| crystal | symmetry | method | result |
|---|---|---|---|
| monoclinic Ba2Bi2In3 | C2/m | r²SCAN+rVV10 | Fermi-level DOS including spin-orbit effects 0.41 per eV per atom |
| rhombohedral K4S8UY3 | R-3m | r²SCAN+rVV10 | cell volume per atom 25.9 Å^3/atom |
| rhombohedral I6K2O18Zr | R-3 | r2SCAN | bulk-to-shear modulus ratio 1.26; longitudinal wave velocity 3.46 km s⁻¹; transverse acoustic velocity 2.14 km s⁻¹; Debye sound velocity v_D 2.36 km s⁻¹; Debye temp. 279 K; minimum phonon thermal conductivity 0.68 W/(m K) |
| rhombohedral Br6CaMnNa2 | R3 | r²SCAN+U+rVV10 | calculated band-gap energy 4.60 eV |